| crystal | case | theory | Wiberg bond order from Sb to the ligand's phosphoryl O | lowest Wiberg bond order from Sb to hydroxide | highest Wiberg bond order from Sb to hydroxide | lowest Wiberg bond order from Sb to water | highest Wiberg bond order from Sb to water |
|---|---|---|---|---|---|---|---|
| uncharged aqueous species [Sb(H2PO4)(OH)2(H2O)2] | roughly square pyramidal, singlet, ligand bound by 1 phosphoryl O, protonated at phosphoryl O ×2; ligand, in any protonation state: phosphate | ωB97M-V/SMD//B3LYP-D4 with no outer waters | 0.48 | 0.64 | 0.66 | 0.12 | 0.18 |